First-principles data

| crystal | symmetry | case | method | remark | result | measured |
|---|---|---|---|---|---|---|
| Fe₂CoPt₅Ni₂ | No. 10 | neutral V_Co center, 40-atom cell | PBEsol | - | mean radial displacement of the defect's first coordination shell (positive outward) -0.010 Å; maximum atomic displacement in the host lattice 0.089 Å | - |
| TaNi₃ | No. 194 | vanadium substitutional on Ta, 1 in 6 | r2SCAN | - | unit cell dimension a 5.066 Å; c-axis lattice parameter 4.248 Å; average distance from the dopant site to its 12 nearest neighbors 2.532 Å; relative change in mean atomic volume -1.449 % | - |
| Sn₅HgSe₆(010) surface | No. 12 | 12.5 Å film | PBEsol | - | ionization potential (IP) 4.43 eV | - |
| Ba₄GeTeI₂ | No. 10 | Sb_Ge center, 1 in 4 | r2SCAN | - | theoretical largest energy gap near the Fermi level 0.223 eV; theoretical gap between the highest occupied and lowest unoccupied levels 0.000 eV | - |
| In₃Ga₃As₂Sb₄ | No. 156 | neutral Inᵢ center, 36-atom cell, from the pure elements | AM05 | doubtful: it includes the strain energy of another functional's geometry | ΔEf 1.30 eV | - |
| K₂SiAs₂ | No. 72 | Sn_Si center, 1 in 10 | PBEsol | - | theoretical largest energy gap near the Fermi level 0.929 eV; theoretical gap between the highest occupied and lowest unoccupied levels 0.929 eV | - |
| CaY₂Se₄ | No. 10 | P_Se center (5-fold site), 1 in 16 | DD-RSH-CAM | - | theoretical largest energy gap near the Fermi level 1.162 eV; theoretical gap between the highest occupied and lowest unoccupied levels 1.051 eV; total spin magnetic moment of the cell 1 μ_B; largest atomic spin magnetic moment 0.534 μ_B | - |
| molybdenum tribromide (MoBr₃) | No. 59 | neutral Cuᵢ center, 32-atom cell | DD-r²SCANH | - | largest atomic spin magnetic moment 2.272 μ_B | - |
| δ-Pd₂Al₃ | - | - | r2SCAN | - | E_form -0.81 eV atom⁻¹ | - |
| MgGdAg(101̄0) surface | No. 189 | 6.6 Å film | r2SCAN | not the ground state | theoretical band-gap energy 0.00 eV | - |
| Pt₂Cu₃ | No. 12 | neutral V_Cu center (site 2 of 2), 30-atom cell | r2SCAN | - | near-Fermi-level density of states (DOS, window half-width ≈ 0.4 eV) 0.608 states/eV per atom | - |
| SrAg₂Zn(112̄0) surface | No. 166 | 6.8 Å film | HSE06 | - | theoretical band-gap energy 0.00 eV | - |
| calcium oxide (CaO) | - | - | HSE06 | - | unit cell dimension a 4.798 Å; ρ_calc 3.372 g/cc; mean nearest-neighbour distance 2.399 Å; mean nearest-neighbour (NN) distance of calcium for a coordination number of 6 2.399 Å | a = 4.8 Å (cF8), density 3.32 g/cm³ (lime, cubic) |
| Sn₂GeC | No. 12 | - | r2SCAN | - | theoretical band-gap energy 0.00 eV | - |
| Zr4Ru | I4/m | neutral Ru-on-Zr antisite, 25-atom cell | r2SCAN | - | near-Fermi-level density of states (DOS, window half-width ≈ 0.4 eV) 0.941 states/eV per atom | - |
| NiWP₂(101̄0) surface | No. 194 | 8.6 Å film | r²SCAN+rVV10 | - | WF 5.13 eV | - |